G₀W₀@r2SCAN gives TaVO5 [Pnma] (start: r²SCAN) a smallest vertical quasi-particle gap at the G₀W₀ level with an r²SCAN reference of 4.02 eV and a difference between the direct and fundamental band gaps (G0W0 from r2SCAN) of 0.03 eV. HSE06 gives zinc-blende aluminum nitride a magnetization M of 0.00 μ_B/atom. r2SCAN predicts that the (100) surface of PtAlSi [P42/mmc] has a surface energy per unit area of 1.46 J/m^2. r2SCAN+rVV10 predicts that (COS)2(CO2)9 [P-1] has a D_calc of 1.73 g/cc, an E_compound − E_competing phases of 34 meV/atom and a cohesive energy (E_coh) of 5.71 eV atom⁻¹. r2SCAN+rVV10 predicts that germanium disulfide [P3221] has a compression modulus of 5 GPa. In experiments on GeS2 (amorphous), the bulk modulus is 13.5 GPa. a learned potential, on a structure that the potential relaxed and DFT didn't predicts that NiB7 [Imma] has a volume after relaxation with a machine-learning interatomic potential instead of DFT of 7.45 A^3/atom, an E_f (MLIP energy and geometry, not DFT-relaxed) of 0.107 eV atom⁻¹ and a ML-potential decomposition energy (negative if stable, structure relaxed by the potential and not by DFT) of 167 meV/atom. r2SCAN predicts that the (0001) surface of YZr15O12N13 [R3] has a surface energy per unit area of 1.41 J/m^2. DD-r2SCANH with spin-orbit coupling gives Be3WN4 [I-42m] a DD-r2SCANH minimum direct gap minus fundamental gap of 0.16 eV. r2SCAN+rVV10 gives Pb2(BF4)F3 [P-1] a compression modulus of 42 GPa. r2SCAN gives the (001) surface of Sr5Ga2Ge [I4/mcm] a surface energy per unit area of 0.56 J/m^2. r2SCAN gives K3GaSiO5 [Pna21] a shear modulus μ of 22 GPa and an E-modulus of 58 GPa. r2SCAN gives BeGaAl2GeN5 [Cmc21] a D_calc of 4.52 g/cc, an E_compound − E_competing phases of 33 meV/atom and a cohesive energy (E_coh) of 5.22 eV atom⁻¹.